compound, symmetry, system, method, remark, result
Mg3ZnO4, "Pmm2, no. 25", -1.5% biaxial strain in the (001) plane, DFT (PBEsol), -, strain energy 2.998 meV atom⁻¹; mean in-plane stress (negative in compression) -2.769 GPa
Sn2OFBr, "Cmme, no. 67", +5.4% shear strain between [010] and [001], SevenNet-l3i5 (machine-learned potential), -, strain energy -0.428 meV atom⁻¹; stress in shear 0.351 GPa
K2CoF2Br2, "C2/m, no. 12", "+2% biaxial strain in the (001) plane, other dimensions held", DFT (r2SCAN), doubtful: two programs disagree under PBEsol, strain energy 3.459 meV atom⁻¹
GeSi5N8, "F-43m, no. 216", +0.8% uniaxial strain along [111], r²SCAN+D3(BJ)-ATM, -, strain energy 1.252 meV atom⁻¹; uniaxial stress σ (positive in tension) 5.918 GPa
InAl4P5, R3m, "+1% biaxial strain in the (0001) plane, other dimensions held", DFT (r2SCAN), -, strain energy 2.761 meV atom⁻¹; mean in-plane stress (negative in compression) 2.030 GPa
cubic Mg2Si, -, -1.2% uniaxial strain along [001], PET-MAD-S 1.6 (machine-learned potential), -, strain energy 1.181 meV atom⁻¹; uniaxial stress σ (positive in tension) -1.482 GPa
Sn2Pb3Se2Te3, "R3m, no. 160", -1.6% uniaxial strain along [1-100], MACE-MPA-0 (machine-learned potential), -, strain energy 1.014 meV atom⁻¹; uniaxial stress σ (positive in tension) -0.618 GPa
Y3Au2In, "P4/mmm, no. 123", +2% biaxial strain in the (100) plane, PET-OMat-S (machine-learned potential), -, strain energy 5.971 meV atom⁻¹; mean in-plane stress (negative in compression) 1.943 GPa
Ga4AlP4As, "Imm2, no. 44", +1.6% biaxial strain in the (010) plane, DFT (r2SCAN), -, strain energy 6.110 meV atom⁻¹; mean in-plane stress (negative in compression) 2.886 GPa
wurtzite SiGe, P63mc, +2.4% shear strain between [11-20] and [0001], DFT (r2SCAN), -, strain energy 1.942 meV atom⁻¹; stress in shear 1.217 GPa
B2PSb, "R3m, no. 160", +4.5% biaxial strain in the (11-20) plane, DFT (r2SCAN), -, strain energy 55.99 meV atom⁻¹; mean in-plane stress (negative in compression) 12.40 GPa
rhombohedral BiFeO3, -, -1.5% uniaxial strain along [0001], MACE-MPA-0 (machine-learned potential), -, strain energy 1.060 meV atom⁻¹; uniaxial stress σ (positive in tension) -1.775 GPa